{"compound": "Rh2AlGaGe", "space_group": "Cm, No. 8", "method": "DFT-PBEsol", "volume [Å^3/atom]": 15}
{"compound": "Mg4NiAu2", "space_group": "R-3m, No. 166", "system": "(10-10) surface plane, 3.9 Å slab", "method": "DFT-PBEsol", "near-Fermi-level density of states (DOS, window half-width ≈ 0.2 eV) [states/eV per atom]": 0.462}
{"compound": "Ca2AuNi3Ge4", "space_group": "P-4m2", "system": "neutral Au-on-Ni antisite (5-fold site), 30-atom cell, from the pure elements", "method": "N12", "remark": "doubtful: it includes the strain energy of another functional's geometry", "energy of formation [eV]": 0.6}
{"compound": "MnRhPt6", "space_group": "I4/mmm", "system": "Ag substituting for Rh, 1 in 4", "method": "DFT-PBEsol", "cell length a [angstrom]": 5.503, "c-axis length [angstrom]": 7.768, "average nearest-neighbor distance at the 12-coordinate dopant site [angstrom]": 2.777, "relative change in mean atomic volume [%]": 0.622}